formula  symmetry  functional  calculated VBM–CBM gap [eV]
Rb₃ZnCl₅  I4/mcm  PBE  4.39